AgPF$_4$ (P4/mmm, No. 123) by GGA-PBEsol → lowest optical-branch frequency at the BZ center (negative for an imaginary mode) -419.8 cm-1
CuBSSe (I2$_1$2$_1$2$_1$, No. 24) by GGA-PBEsol → hole effective mass (harmonic mean over directions) 0.606 m_e, Voigt–Reuss–Hill shear modulus 57.99 GPa, isotropic Young's modulus in the Voigt–Reuss–Hill (VRH) scheme 148.7 GPa, Voigt-Reuss-Hill Poisson ratio ν$_{VRH}$ 0.282, longitudinal sound speed in the polycrystalline material 6.112 km/s, isotropic aggregate V$_S$ 3.369 km/s
BaSrCa2Sn2 (Pmn21) by GLLB-SC → m$_e$* 0.26 m_e
cubic antiperovskite Sr$_3$GeO, on the lattice of Sr3SnO by BEEF-vdW (remark: without LO-TO splitting) → ω$_{max}$(Γ) 239 cm-1
AlGaF$_6$ (R$\bar{3}$, No. 148) by r2SCAN meta-GGA → static relative permittivity 5.4
Cu$_6$SnWSe$_4$S$_4$ (Imm2, No. 44), +2.4% biaxial strain in the (010) plane by GGA-PBEsol → ΔE vs. the undeformed cell 7.204 meV/atom, mean biaxial stress (tension positive) 2.311 GPa
CrCdAlF$_6$ (P312, No. 149) by GGA-PBEsol (remark: doubtful: it relaxed to a cell whose proportions differ from the given one's by over 8%) → lowest optical-branch frequency at the BZ center (negative for an imaginary mode) -54.35 cm-1
YFBr$_2$ (P6$_3$/mmc, No. 194) by vdW-DF3-opt1 (remark: without LO-TO splitting) → ω$_{max}$(Γ) 357 cm-1
Na$_2$TlPO$_4$ (I$\bar{4}$2m, No. 121) by MACE-MPA-0 (machine-learned potential) (remark: doubtful: the cell is unstable against strain in DFT) → Voigt–Reuss–Hill shear modulus 12.45 GPa, isotropic Young's modulus in the Voigt–Reuss–Hill (VRH) scheme 34.38 GPa, C$_{11}$ 90.62 GPa, C$_{12}$ 26.98 GPa, C$_{13}$ 41.44 GPa, C$_{33}$ 48.10 GPa
ordered BiSbSe₀.₅S₀.₅Te₂ (P2/m, No. 10) by rev-vdW-DF2 (remark: doubtful: it includes the strain energy of another functional's geometry) → heat of formation -0.25 eV atom⁻¹
KNa2Au3SbAs (R3m) by N12-SX → hole effective mass (harmonic mean over directions) 0.170 m_e, enthalpy of mixing ΔH$_{mix}$ from the R$\bar{3}$m end members KNa$_2$Au$_3$As$_2$ and KNa$_2$Au$_3$Sb$_2$ 4.561 meV/atom
Y$_2$AlInO$_6$ (P2$_1$/c, No. 14) by r²SCAN0+SOC → theoretical direct band gap 7.088 eV
AgRhS$_2$ (R$\bar{3}$m, No. 166) by MACE-MPA-0 (machine-learned potential) → heat of formation -0.35 eV atom⁻¹
TiZrO$_4$ (Pmc2$_1$, No. 26) by r2SCAN meta-GGA → heat of formation -3.42 eV atom⁻¹ [measured: TiZrO4 (Pbcn): formation enthalpy = -2024.1 kJ/mol, or -3.4964 eV/atom (298 K)]
Ag$_3$AuTeSe (R3, No. 146), +1.6% biaxial strain in the (0001) plane by HSE06 hybrid DFT → mean atomic volume 25.0 Å³/atom
Ni$_2$Si$_3$ (P6$_3$/mmc, No. 194) by r2SCAN meta-GGA → bulk elastic modulus 173 GPa
Zr$_2$PdN (P6$_3$/mmc, No. 194) by mBEEF → mean atomic volume 15.6 Å³/atom
Sc$_2$FeCuCo$_4$C$_2$ (I4/mmm, No. 139) by SevenNet-l3i5 (machine-learned potential) → Debye temperature Θ$_D$ from the average sound velocity 455.0 K
NbReSSe$_3$ (P3m1, No. 156) by rVV10 → net magnetic moment μ 0.04 μ_B/atom
Sc$_2$CAs (P6$_3$/mmc, No. 194) by SevenNet-l3i5 (machine-learned potential) → mean atomic volume 16.3 Å³/atom
Zn$_6$TiO$_8$ (Fm$\bar{3}$m, No. 225) by GGA-PBEsol → static relative permittivity 28.5
MgCdZnS$_3$ (R3m, No. 160) by GGA-PBEsol → C$_{13}$ 45.65 GPa, C$_{33}$ 110.4 GPa, C$_{44}$ 16.93 GPa, Voigt-Reuss-Hill Poisson ratio ν$_{VRH}$ 0.355, longitudinal sound speed in the polycrystalline material 4.941 km/s, isotropic aggregate V$_S$ 2.340 km/s
HfPbGe$_2$O$_8$ (Pmmm, No. 47) by GGA-PBEsol → hole effective mass (harmonic mean over directions) 1.584 m_e, Voigt–Reuss–Hill shear modulus 91.52 GPa, isotropic Young's modulus in the Voigt–Reuss–Hill (VRH) scheme 238.3 GPa, Voigt-Reuss-Hill Poisson ratio ν$_{VRH}$ 0.302, longitudinal sound speed in the polycrystalline material 6.332 km/s
NaAlAsH (P6$_3$mc, No. 186), +2% uniaxial strain along [11-20] by r2SCAN meta-GGA → theoretical VBM–CBM gap 2.26 eV